Calculated properties

PET-OMAD-S (machine-learned potential) gives monoclinic HfS4Ti in #7 an E_form of -1.39 eV atom⁻¹.